Simulation summary

Cmc2₁ Ge₂ON₂ (100)/Pn3̄m Cu₂O (111) heterojunction by r2SCAN+rVV10 with HSE06 band edges -> valence offset (film less substrate) -1.77 eV, conduction offset (film less substrate) 0.736 eV
P6₃/mmc Al₅C₃N (0001)/R3̄ ZnTiO₃ (0001) heterojunction by r2SCAN+rVV10 with HSE06 band edges -> valence offset (film less substrate) 2.33 eV, conduction offset (film less substrate) -0.129 eV
F4̄3m TiNiSn (110)/Pn3̄m Cu₂O (110) heterojunction by r2SCAN+rVV10 with HSE06 band edges -> valence offset (film less substrate) 0.778 eV, conduction offset (film less substrate) -0.578 eV
Ca₂NI [P6₃/mmc, no. 194] by r²SCAN -> electronic permittivity by r2SCAN 5.20